Computed values

- Ag3Co3Al (R3m, rhombohedral), non-spin-polarized: AM05 (remark: doubtful: it includes the strain energy of another functional's geometry) energy relative to the ferromagnetic start 95.77 meV per Co atom
- dicobalt boride (I4/mcm, tetragonal), non-spin-polarized: LDA (remark: doubtful: it includes the strain energy of another functional's geometry) energy relative to the ferromagnetic start 29.23 meV per Co atom
- Ca2CoTeO6 (P21/c), no spin: PBEsol energy relative to the ferromagnetic start 314.1 meV per Co atom
- Hf2CoIn (P4/mmm, tetragonal), (001)-layered antiferromagnetic order: r2SCAN-L (remark: doubtful: it includes the strain energy of another functional's geometry) energy relative to the ferromagnetic start -4.15 meV per Co atom
- Co3AuSn2 (P-3m1), no spin: RPA@PBEsol (remark: doubtful: it includes the strain energy of another functional's geometry) energy relative to the ferromagnetic start 42.09 meV per Co atom
- Co4Si (I4/m, tetragonal), non-spin-polarized: RPA@PBEsol (remark: doubtful: it includes the strain energy of another functional's geometry) energy relative to the ferromagnetic start 127.6 meV per Co atom
- CoAu3In3Sn (Pmm2), spins alternating (100) planes: optPBE-vdW (remark: doubtful: it includes the strain energy of another functional's geometry) energy relative to the ferromagnetic start 3.55 meV per Co atom
- CoSnF6 (I4/m, tetragonal), non-spin-polarized: vdW-DF-cx (remark: doubtful: it includes the strain energy of another functional's geometry) energy relative to the ferromagnetic start 776.1 meV per Co atom
- CoAg4Al3 (R3m, rhombohedral), non-spin-polarized: N12 (remark: doubtful: it includes the strain energy of another functional's geometry) energy relative to the ferromagnetic start 8.17 meV per Co atom
- Sc3Co2Al4 (P-6, hexagonal), non-spin-polarized: optB86b-vdW (remark: doubtful: it includes the strain energy of another functional's geometry) energy relative to the ferromagnetic start 9.06 meV per Co atom
- La2CoPtO6 (P21/c), no spin: r2SCAN (remark: doubtful: it includes the strain energy of another functional's geometry) energy relative to the ferromagnetic start 902.0 meV per Co atom
- Sc3HfCo4 (Pmmm), spins alternating (010) planes: PBEsol energy relative to the ferromagnetic start 8.74 meV per Co atom
- Rb2CoF4 (I4/mmm, tetragonal), non-spin-polarized: LDA (remark: doubtful: it includes the strain energy of another functional's geometry) energy relative to the ferromagnetic start 318.2 meV per Co atom
- Co3Pd (P-6m2, hexagonal), non-spin-polarized: PBEsol (remark: doubtful) energy relative to the ferromagnetic start 341.2 meV per Co atom
- LaCoGe (P4/nmm, tetragonal), (001)-layered antiferromagnetic order: vdW-DF-cx (remark: doubtful: it includes the strain energy of another functional's geometry) energy relative to the ferromagnetic start 1.45 meV per Co atom
- CoAg2Al2 (R3m, rhombohedral), non-spin-polarized: r2SCAN (remark: doubtful: it includes the strain energy of another functional's geometry) energy relative to the ferromagnetic start 307.1 meV per Co atom
- RbCoBiCl6 (P312), spins alternating (0001) planes: r2SCAN (remark: doubtful) energy relative to the ferromagnetic start 0.16 meV per Co atom
- CoPt7 (Fm-3m, cubic), (001)-layered antiferromagnetic order: PBEsol (remark: doubtful) energy relative to the ferromagnetic start 97.46 meV per Co atom
- Nb2CoAl4 (Cm, monoclinic), (110)-layered antiferromagnetic order: HSE06 (remark: doubtful: it includes the strain energy of another functional's geometry) energy relative to the ferromagnetic start -46.82 meV per Co atom
- SrMgCoGa2 (P4/mmm, tetragonal), (100)-layered antiferromagnetic order: r2SCAN (remark: doubtful: it includes the strain energy of another functional's geometry) energy relative to the ferromagnetic start 100.7 meV per Co atom
- CdCoF5 (Immm, orthorhombic), (110)-layered antiferromagnetic order: SCAN (remark: doubtful: it includes the strain energy of another functional's geometry) energy relative to the ferromagnetic start -97.13 meV per Co atom
- Co5Pd3 (R3m, rhombohedral), non-spin-polarized: optPBE-vdW (remark: doubtful: it includes the strain energy of another functional's geometry) energy relative to the ferromagnetic start 326.1 meV per Co atom
- Ba2CoPO6 (Fm-3m, cubic), (001)-layered antiferromagnetic order: LDA (remark: doubtful: it includes the strain energy of another functional's geometry) energy relative to the ferromagnetic start -73.68 meV per Co atom
- Co6N (P-31m, trigonal), non-spin-polarized: LDA (remark: doubtful: it includes the strain energy of another functional's geometry) energy relative to the ferromagnetic start 113.2 meV per Co atom